{"compound": "H interstitial defect in amorphous InGaZnO4, cooling rate = 270 K/ps", "system": "168-atom model no. 5", "method": "HISS + transition-state theory with r2SCAN prefactors", "remark": "a learned potential made the glass; the activation energy is too high, to judge by measurements", "defect diffusivity at 100 °C in charge state +1, as log10(D in cm²/s)": -14.8, "defect diffusivity at 200 °C in charge state +1, as log10(D in cm²/s)": -11.8, "defect diffusivity at 300 °C in charge state +1, as log10(D in cm²/s)": -9.9, "defect diffusivity at 400 °C in charge state +1, as log10(D in cm²/s)": -8.7}
{"compound": "hydroxylated β-Ga2O3(010) surface with 5.8 terminal and 5.8 bridging OH groups per nm²", "system": "C atom (in C4H10Ga; bonded to 2 H, C and Ga; C-C 1.54 Å, C-Ga 1.97 Å) of the adsorbed product of the step O-H* + GaEt3 → O-GaEt2* + C2H6, adsorbed at a surface density of 0.73 × 10¹⁴ per cm²", "method": "r2SCAN ΔSCF on r2SCAN+rVV10 geometries", "remark": "not checked against measurements; the product may have lower forms", "C 1s CLS relative to C bonded to 2 H, C and Ga in gas-phase TEGa [eV]": -1.01, "initial-state C 1s shift relative to C bonded to 2 H, C and Ga in triethylgallium vapour [eV]": 0.10, "final-state (screening) part of the C 1s shift (relative to C bonded to 2 H, C and Ga in gaseous GaEt3) [eV]": -1.11}
{"compound": "Ca diffusion within the Σ5 symmetric tilt grain boundary with (210) boundary plane and [001] tilt axis in fcc Rh", "method": "r2SCAN meta-GGA", "remark": "this method missed its lab check; may depend on the cell's width", "barrier to calcium migration by an interstitial or interstitialcy mechanism along [001] [eV]": 2.21, "barrier to calcium migration by an interstitial or interstitialcy mechanism along [1-20] [eV]": 2.40}
{"compound": "GaN in the flat-layer P6_3/mmc-type hexagonal structure (planarity imposed), with Ca on 8.33% and Hf on 8.33% of cation sites", "system": "wz (0001) in-plane lattice, ε∥ = -2%, 1 SQS, Ga40Ca4Hf4N48", "method": "GGA-PBEsol", "remark": "not checked against measurements", "total energy difference with respect to the wurtzite-phase film [meV per formula unit]": 514.6}
{"compound": "lone Ni ad-atom on Pd(100)", "method": "transition-state theory on PBEsol", "remark": "the same calculation in r2SCAN+rVV10 missed its lab check on barriers; the prefactor is assumed, and may be tenfold off", "rate constant kex(25 °C) per path for exchange with a surface atom [s⁻¹]": 11, "rate constant kex(100 °C) per path for exchange with a surface atom [s⁻¹]": 2300, "rate constant kex(250 °C) per path for exchange with a surface atom [s⁻¹]": 1e+06, "rate constant kex(400 °C) per path for exchange with a surface atom [s⁻¹]": 2.9e+07}
{"compound": "Ru2Al3 intermetallic", "space_group": "I4/mmm", "system": "anti-site disordering, Bragg–Williams order parameter 0.50, with 1 for perfect order and 0 for complete disorder, initialized ferromagnetically", "method": "GGA-PBEsol", "remark": "a cell changed shape, which a film might not allow; relaxed without spin", "shortest Ru–Ru distance [Å]": 2.45, "closest Ru···Al contact [Å]": 2.37, "shortest Al–Al distance [Å]": 2.51}
{"compound": "unsupported 8-cation-layer Hf0.5Zr0.5O2 (100) slab cleaved from the tetragonal P42/nmc phase", "system": "Miller indices referred to a 3.6 × 3.6 × 5.2 Å cell, alternating Hf and Zr planes, 3 HF adsorbed per 37 Å² cell on each surface", "method": "PBEsol on r2SCAN+rVV10 geometries", "remark": "not checked against measurements; the bare film is only metastable; it may have no barrier to the lower form; only metastable", "[E(slab + n HF) − E(bare slab) − n E(HF)]/n [eV]": -1.847}
{"compound": "Nb_3/SiO2(101) (α-cristobalite, 2.4 OSiMe3 nm⁻², 2.4 OH nm⁻²)", "system": "unreacted with the surface", "method": "rev-vdW-DF2", "remark": "the same calculation in r2SCAN+rVV10 missed its lab check; may include a change of the surface itself; an atom lies within the surface; the two forms lie at unlike depths, so it's no preference of shape; rests on an intact structure that is metastable against reacting with the surface; the heaped form may be barely stable, or a saddle", "energy of the non-flat (heaped or upright) geometry referenced to the flat-lying geometry [eV]": 0.18}
{"compound": "reaction Co(iPr-dad)2* → Co(CH3CH(CH3)NCHCNCH(CH3)CH3)(iPr-dad)* + H* on Co/Si-terminated CoSi2(110)", "system": "iPr-dad: 1,4-diisopropyl-1,4-diazabutadiene", "method": "r2SCAN+rVV10//rev-vdW-DF2", "remark": "the same calculation in rev-vdW-DF2 missed its lab check", "Ea from the adsorbed reactant [eV]": 0.88, "apparent activation energy relative to the gas-phase reactant [eV]": -0.86}
{"compound": "initially bare Mo(110), then modified (added Cl: 3.6 per nm²)", "system": "recoil ejection of MoCl from the surface, kick along the outward normal to the group MoCl as a whole with ligands that it shared with its neighbours, which has 10 Mo-Mo and 2 Cl-Mo bonds to the surface and whose Mo lies 1.92 Å below the highest atom, 0.84 nm² cell at 0 K, one trajectory after a recoil of 9.604 eV", "method": "r2SCAN molecular dynamics", "normal kinetic energy of MoCl at 146.63 fs [eV]": 1.27, "normal kinetic energy of MoCl at 186.82 fs [eV]": 0.83, "normal kinetic energy of MoCl at 235.14 fs [eV]": 0.61}
{"compound": "hydroxylated α-Al2O3(0001) (15.3 bridging OH nm⁻²)", "system": "reaction O-H* + SiH3Me → O-SiH2Me* + H2 (first ligand exchange), 1.37 nm² surface cell", "method": "r2SCAN+rVV10", "d(Si–O) of the new bond in the product [Å]": 1.63}
{"compound": "silicon dangling bond back-bonded to three carbon atoms near the interface of Al2O3 with the (0001) face of 4H-SiC", "system": "0.8 Å into the 4H-SiC from interface 1, the Si face, (0001), of 4H-SiC against Al2O3, total charge 0, reaction: Si• + HCl → Si-Cl + H", "method": "HSE06 hybrid DFT", "remark": "one path at one site in one model; the start was held apart, and is no minimum; the path dips below its end; not checked against measurements", "ΔE_rxn [eV]": -0.72}
{"compound": "wurtzite ZnO", "space_group": "P63mc", "system": "S_O–Li_Zn center, charge 0, spin 1/2, about Cs symmetry, nucleus: Zn with 3 O at 1.93 to 1.95 Å and 1 S at 2.30 Å, 2.3 Å from the atom with the most spin", "method": "PBEsol on HSE06 geometries", "remark": "this charge is never the stable one; the isotropic part lacks core polarization", "isotropic part of the zinc-67 hyperfine coupling [MHz]": -7.53, "⁶⁷Zn anisotropic hyperfine constant b (A∥ = a + 2b) [MHz]": 1.37}
{"compound": "wurtzite AlN", "space_group": "P63mc", "system": "Ti_Al–Ca_Al center, charge +1, spin 1/2, about C1 symmetry, nucleus: N with 4 Al at 1.85 to 1.90 Å, 2.77 Å from the atom with the most spin", "method": "r2SCAN on HSE06 geometries", "remark": "in a test radical the isotropic part was over 25% off the all-electron value", "a_iso(¹⁴N) [MHz]": 5.30, "nitrogen-14 anisotropic hyperfine parameter (A∥ − a)/2 [MHz]": 4.01}
{"compound": "α-AlF3(01-12) at its fivefold site", "system": "reaction Al* + 3 F* + 3 Hdmae(g) → Al vacancy + Al(dmae)3(g) + 3 HF(g) (dmae = 2-dimethylaminoethoxide) at a top Al atom (originally bonded to 5 F), 1.92 nm² cell", "method": "ωB97M-V//r2SCAN+rVV10", "remark": "r2SCAN+rVV10 missed its lab check on which materials etch", "energy change of the overall reaction per etched atom [eV]": 5.16}
{"compound": "Ni2Al3 intermetallic", "space_group": "P-3m1", "system": "D5₁₃, tension along [0001] with the transverse and shear stresses relaxed to zero", "method": "r2SCAN meta-GGA", "remark": "not checked against measurements", "engineering strain at the peak of the tensile stress–strain curve [%]": 22.5}